Simulation summary

formula  symmetry  case  method  remark  result  expt.
HfPdSn  P63mc  Mo_{Hf}, 1-in-12 replacement  r2SCAN+SOC  -  N(E) within ~0.4 eV of EF 0.297 states/eV per atom  -
Ba3Sc2O7  I4/mmm  -  DFT-PBEsol  doubtful: a missing or small moment may come from starting with too little spin, or none  N(E) within ~0.4 eV of EF 0.921 states/eV per atom  -
TaRuRhGa(100) slab  I-4m2  6.2-Å-thick slab  DFT-r2SCAN  -  surface energy 2.58 J/m2  -
W3Si5C8  Cm  Al_{Si} (site 5 of 5), 1-in-10 replacement  vdW-DF2  doubtful: it includes the strain energy of another functional's geometry  substitutional energy -0.72 eV  -
VCo3  -  (0001) film, about 14 Å thick, with Fe for the outermost Co  DFT-r2SCAN  doubtful  work function Φ 5.15 eV  -
Ni2Cu7  P-62m  -  optB86b-vdW  -  N(E) within ~0.4 eV of EF 0.656 states/eV per atom  -
YTaGe  I4/mmm  Nb_{Ta}, 1-in-10 replacement  MACE-MPA-0 (machine-learned potential)  -  substitutional energy -0.25 eV  -
SbTaO4  Pnna  W_{Ta}, 1-in-8 replacement  DFT-r2SCAN  -  substitutional energy 3.60 eV  -
Ca2Pt3InAl4  P-4m2  Y substituting for Ca, 12.5% Y  rev-vdW-DF2  -  N(E) within ~0.4 eV of EF 0.479 states/eV per atom  -
NbIr2Cu  I4/mmm  -  DFT-r2SCAN  -  N(E) within ~0.2 eV of EF 0.530 states/eV per atom; average electron speed at the Fermi level 5.333 10⁵ m/s  -
VIr3(0001) slab  P63/mmc  4.3-Å-thick slab  DFT-HSE06  -  work function Φ 5.09 eV  -
In2Al2Se3S  Cm  -  SevenNet-0 (machine-learned potential)  -  E_form -0.71 eV atom⁻¹  -
La3Y2  R-3m  (0001) surface, 14.6 Å film  DFT-HSE06  -  calculated VBM–CBM gap 0.00 eV  -
RuInSn  P4/mbm  -  DFT-PBEsol  -  E_form -0.12 eV atom⁻¹  -
ScInZnN  Cmcm  -  EV93  -  N(E) within ~0.4 eV of EF 0.299 states/eV per atom  -
YScO3  R-3  (10-11) surface, 4.5 Å film  r2SCAN+D3(BJ)-ATM  -  calculated VBM–CBM gap 3.07 eV  YScO3 (amorphous): band gap 6.0 eV (film)